Simulation summary

DFT (PBEsol) predicts that FeRh$_{4}$Si$_{2}$(10$\bar{1}$1) in R$\bar{3}$m (6.9 Å film) has a surface energy σ of 2.22 J m-2.

MACE-MPA-0 (machine-learned potential) predicts that CrMnTiV(110) in F$\bar{4}$3m (4.1 Å film) has a surface energy σ of 2.25 J m-2.

MACE-MPA-0 (machine-learned potential) gives Pb$_{5}$S$_{3}$Se$_{2}$(110) in I4/mmm (6.0 Å film) a surface energy σ of 0.10 J m-2.

MACE-MPA-0 (machine-learned potential) gives Al$_{4}$MnPd$_{3}$(110) in P4/mmm (6.3 Å film) a surface energy σ of 1.26 J m-2.

DFT (PBEsol) gives NiSi$_{2}$Ti(101) in P4/nmm (9.8 Å film) a surface energy σ of 2.26 J m-2.

MACE-MPA-0 (machine-learned potential) gives CCr$_{2}$Pd$_{2}$(10$\bar{1}$1) in R$\bar{3}$m (7.2 Å film) a surface energy σ of 1.79 J m-2.

vdW-DF-C09 predicts that the (001) surface of Hf2Ni3Cu4 in C2/m (18.1 Å film) (remark: doubtful: it includes the strain energy of another functional's geometry) has a surface energy σ of 2.27 J m-2.

r2SCAN+SOC gives the (11-20) surface of LaAgPb in P63mc (4.9 Å film) (remark: doubtful: it includes the strain energy of another functional's geometry) a surface energy σ of 0.93 J m-2.

DFT (PBEsol) predicts that OSiSr$_{3}$(001) in Pnma (7.0 Å film) has a surface energy σ of 0.59 J m-2.

r2SCAN meta-GGA predicts that the (110) surface of La4YAu5 in P4/mmm (5.2 Å film) has a surface energy σ of 0.84 J m-2.

r2SCAN meta-GGA predicts that Ag$_{2}$CaMg$_{5}$(100) in Immm (7.2 Å film) has a surface energy σ of 0.78 J m-2.

HSE06 hybrid DFT gives La$_{2}$Se$_{3}$(0001) in R$\bar{3}$c (9.8 Å film) a surface energy σ of 0.25 J m-2.

DFT-LDA predicts that the (100) surface of GdOCl in P4/nmm (9.7 Å film) (remark: doubtful: it includes the strain energy of another functional's geometry) has a surface energy σ of 0.98 J m-2.

DFT-LDA predicts that the (010) surface of InGa2AsSb2 in Cm (4.3 Å film) (remark: doubtful: it includes the strain energy of another functional's geometry) has a surface energy σ of 0.53 J m-2.

DFT (PBEsol) gives the (110) surface of CaCuAs in I41md (7.2 Å film) a surface energy σ of 0.88 J m-2.

r2SCAN meta-GGA predicts that the (100) surface of BaPd2GeAs in I4/mmm (8.8 Å film) has a surface energy σ of 0.96 J m-2.

HSE06 hybrid DFT predicts that AuInY(10$\bar{1}$0) in P$\bar{6}$2m (6.6 Å film) (remark: doubtful: it includes the strain energy of another functional's geometry) has a surface energy σ of 1.39 J m-2.

PET-MAD-S 1.6 (machine-learned potential) gives the (110) surface of Ca2LaCu in P4mm (5.1 Å film) a surface energy σ of 0.60 J m-2.

BEEF-vdW gives Cl$_{5}$Fr$_{2}$MoO(100) in I4mm (10.9 Å film) (remark: doubtful: it includes the strain energy of another functional's geometry) a surface energy σ of 0.16 J m-2.

vdW-DF3-opt2 gives Fe$_{2}$ScV(110) in P4/mmm (10.3 Å film) a surface energy σ of 2.34 J m-2.

r2SCAN meta-GGA gives Cl$_{3}$IPdRb$_{2}$(110) in Amm2 (6.2 Å film) a surface energy σ of 0.19 J m-2.

MACE-MPA-0 (machine-learned potential) predicts that BaIn$_{2}$Ir(001) in Cmcm (12.1 Å film) has a surface energy σ of 0.66 J m-2.

r2SCAN meta-GGA predicts that MoPd$_{2}$(0001) in R$\bar{3}$m (20.2 Å film) has a surface energy σ of 1.19 J m-2.

DFT-LDA gives Hg$_{2}$Te$_{3}$Zn(11$\bar{2}$0) in P3m1 (9.0 Å film) (remark: doubtful: it includes the strain energy of another functional's geometry) a surface energy σ of 0.28 J m-2.

r2SCAN meta-GGA predicts that AlLa$_{3}$O(100) in Cmcm (7.6 Å film) has a surface energy σ of 0.87 J m-2.

r2SCAN meta-GGA predicts that Ag$_{5}$ScY$_{4}$(110) in P4/mmm (5.0 Å film) has a surface energy σ of 1.08 J m-2.

DFT (PBEsol) predicts that BCo$_{6}$Sn$_{2}$(111) in Fm$\bar{3}$m (4.3 Å film) has a surface energy σ of 1.89 J m-2.

rSCAN predicts that C$_{8}$Cs(10$\bar{1}$0) in P6/mmm (12.9 Å film) (remark: doubtful: it includes the strain energy of another functional's geometry) has a surface energy σ of 2.48 J m-2.

PET-OMat-S (machine-learned potential) gives CuLaPdSn$_{2}$(010) in P2$_{1}$/m (8.9 Å film) a surface energy σ of 0.87 J m-2.

r2SCAN meta-GGA gives B$_{2}$W$_{3}$(101) in P4/mbm (9.7 Å film) a surface energy σ of 3.49 J m-2.

r2SCAN meta-GGA gives Fe$_{2}$MnNi(11$\bar{2}$0) in R$\bar{3}$m (6.1 Å film) (remark: doubtful) a surface energy σ of 2.05 J m-2.

r2SCAN+rVV10 predicts that the (100) surface of RaSr2F6 in I4/mmm (6.3 Å film) has a surface energy σ of 0.65 J m-2.